Q: What does DFT-HSE06 give for Pb5Ge4Si3 (space group P3m1) (on the lattice of Sn5Ge4Si3)?
A: The mean density of states in a window of roughly ±0.4 eV centred on EF is 0.174 states/eV per atom.

Task: estimate the DFT-PBEsol result for CrSe2 (chromium selenide) (space group Pa-3) (on the lattice of CrS2).
Answer: mean density of states in a window of roughly ±0.4 eV centred on EF 0.399 states/eV per atom, spin polarization ratio near the Fermi energy -84.66 % and largest on-site spin moment 1.980 μ_B

Task: estimate the DFT-PBEsol result for intermetallic ScHf4Ti (space group Amm2).
Answer: mean density of states in a window of roughly ±0.4 eV centred on EF 0.928 states/eV per atom, polycrystalline shear modulus in the Voigt-Reuss-Hill approximation 57.01 GPa, isotropic Young's modulus in the Voigt–Reuss–Hill (VRH) scheme 144.3 GPa, highest Γ-point phonon frequency of the simulation cell 227.8 cm^-1, ΔE_mix vs. P-62m ScTi5 and P-62m ScHf5 15.47 meV/atom and Poisson's ratio (Hill) 0.266

Task: estimate the optB88-vdW result for Sr3Ca3Pt3Ag2Au (space group C2) (+2.4% biaxial strain in the (100) plane).
Answer: mean density of states in a window of roughly ±0.4 eV centred on EF 0.420 states/eV per atom, E(ε) − E(0) 9.288 meV/atom and average in-plane stress (tensile positive) 2.226 GPa

Q: What does DFT-HSE06 give for ordered Sr0.5Ca0.5Ag2 (space group Cm)?
A: The mean density of states in a window of roughly ±0.4 eV centred on EF is 0.340 states/eV per atom and the ΔE_mix vs. Imma CaAg2 and Imma SrAg2 is 5.976 meV/atom.

Task: estimate the r2SCAN+D3(BJ) result for NTe2O (space group P-1).
Answer: mean density of states in a window of roughly ±0.4 eV centred on EF 0.214 states/eV per atom

Q: What does rev-vdW-DF2 give for Y2ScRh3Ni3In3 (space group Imm2) (+1% biaxial strain in the (010) plane)?
A: The mean density of states in a window of roughly ±0.4 eV centred on EF is 0.672 states/eV per atom.

Task: estimate the DFT (LDA) result for Ta3Nb3Ru2 (space group I4mm).
Answer: mean density of states in a window of roughly ±0.4 eV centred on EF 0.645 states/eV per atom and ΔE_mix vs. P4/mmm Ta3Ru and P4/mmm Nb3Ru 8.120 meV/atom

Task: estimate the BLYP result for MgMo2O4 (space group Fd-3m) (at 6 GPa).
Answer: mean density of states in a window of roughly ±0.4 eV centred on EF 0.511 states/eV per atom

Q: What does TASK give for CuC2P3 (space group Cmcm)?
A: The mean density of states in a window of roughly ±0.4 eV centred on EF is 0.278 states/eV per atom.

Task: estimate the DFT (LDA) result for TaNbPt2 (space group C2/m).
Answer: mean density of states in a window of roughly ±0.4 eV centred on EF 0.792 states/eV per atom

Task: estimate the DFT-PBEsol result for ordered MoIn0.5Ga0.5O4 (space group Imm2).
Answer: mean density of states in a window of roughly ±0.4 eV centred on EF 0.384 states/eV per atom, spin polarization ratio near the Fermi energy 38.02 % and largest on-site spin moment 0.674 μ_B